Simulation summary

We ran LAK on r²SCAN geometries on a Zn atom (neighbours O at 1.89, 2.00 and 2.00 Å; H at 1.66 Å; nearest metal Zn at 2.79 Å; 1.66 Å from the defect) at two interstitial H from a split H2 (charge 0; as one H on metal and a hydroxyl; the metals nearest to either H are Zn at 1.7 Å, Zn at 1.7 Å, Zn at 2.3 Å, Ga at 2.4 Å and Ga at 2.6 Å) in a-InGaZnO4 (low density, 5.53 g/cc) (remark: such values missed their lab check; a learned potential made the glass) and found that its ⁶⁷Zn quadrupolar coupling constant C_Q is -13.0 MHz and its quadrupolar asymmetry parameter ηQ is 0.42.
We ran r2SCAN meta-GGA on a Zn atom (bonded to 3 O; to 4 O without the defect; 1.79 Å from the defect) at an O vacancy holding one H (charge -1; as H on metal; the missing O was bonded to 4 Zn; nearest metals Zn at 1.8 Å, Zn at 1.8 Å, Zn at 2.0 Å, Zn at 2.2 Å and Ga at 3.1 Å) in amorphous Ga-Zn oxide (Ga:Zn = 1:2) (remark: not checked against measurements; a learned potential made the glass; it may ionize in a larger cell; metals trap two of the electrons, and in HSE06 such forms are almost never as stable as charge +1; without the cell's charged background, about 0.2 eV higher per unit of positive charge; with the core hole its sign may differ) and found that its ΔEB(Zn 1s, initial state) with respect to the pristine-film Zn average is 0.36 eV and its initial-state Zn 1s core-level binding energy shift relative to the same atom in the defect-free structure is 0.45 eV.